Calculated properties

We ran LDA on LiPt7 [Fm-3m] and found that its formation enthalpy is -0.3 eV atom⁻¹. We ran PBEsol on Pt2GaSb [Pmn21] and found that its formation enthalpy is -0.5 eV atom⁻¹. When Mn2PBr [R3m] is calculated with LDA, the formation enthalpy is -0.1 eV atom⁻¹. We ran PBEsol on PbSiC2 [P3m1] (P3m1-type order, 25% pairs of dissimilar atoms) (remark: doubtful: it includes the strain energy of another functional's geometry) and found that its formation enthalpy is 0.9 eV atom⁻¹. We ran PBE+D3(BJ) on WMo3S8 [P-6m2] and found that its formation enthalpy is -1.0 eV atom⁻¹. When In4AlAs2Sb3 [R3m] is calculated with PBEsol, the formation enthalpy is -0.1 eV atom⁻¹. When BaSnPCl [R3m] is calculated with PBE (remark: doubtful: it includes the strain energy of another functional's geometry), the formation enthalpy is -1.2 eV atom⁻¹. We ran LAK on Cd4SSeTe2 [P3m1] (P3m1 order with 30% unlike pairs) (remark: doubtful: it includes the strain energy of another functional's geometry) and found that its formation enthalpy is -0.7 eV atom⁻¹. When In5AlP6 [P3m1] is calculated with RPBE+D3 (remark: doubtful: it includes the strain energy of another functional's geometry), the formation enthalpy is -0.3 eV atom⁻¹. We ran PBE on KLaTe2 [R-3m] and found that its formation enthalpy is -1.5 eV atom⁻¹. We ran PBEsol on MnNi2Cu2 [I4/mmm] and found that its formation enthalpy is 0.1 eV atom⁻¹. When Pd2NiSn2 [I4_1/amd] is calculated with PBE, the formation enthalpy is -0.3 eV atom⁻¹. We ran PBE on TaMoRe2 [P2/m] and found that its formation enthalpy is -0.1 eV atom⁻¹. When RuCo3Si8 [R-3m] is calculated with PBE, the formation enthalpy is -0.4 eV atom⁻¹. We ran PBE on HfZr2TiN4 [C2] and found that its formation enthalpy is -1.7 eV atom⁻¹. When CaPd2As2 [I4/mmm] is calculated with revPBE, the formation enthalpy is -0.7 eV atom⁻¹. We ran MACE-MPA-0 (machine-learned potential) on FeNi [Pm-3m] and found that its formation enthalpy is 0.1 eV atom⁻¹. When TiTaNb2N4 [P4/mmm] is calculated with SCAN (remark: doubtful: it includes the strain energy of another functional's geometry), the formation enthalpy is -1.2 eV atom⁻¹. When Sr2LaRuO6 [R-3] is calculated with LAK (remark: doubtful: it includes the strain energy of another functional's geometry), the formation enthalpy is -2.7 eV atom⁻¹. When AgZn2InS4 [I-42m] is calculated with PBEsol, the formation enthalpy is -0.6 eV atom⁻¹. When Mg2HgSn2S5 [I4/mmm] is calculated with SevenNet-0 (machine-learned potential), the formation enthalpy is -0.7 eV atom⁻¹. When TaVS5 [I4mm] is calculated with PBE, the formation enthalpy is -0.4 eV atom⁻¹. When Pb3Ge5 [Pm] is calculated with PBEsol, the formation enthalpy is 0.2 eV atom⁻¹. When InMnF4 [P-43m] is calculated with PBEsol (remark: not the ground state), the formation enthalpy is -2.0 eV atom⁻¹.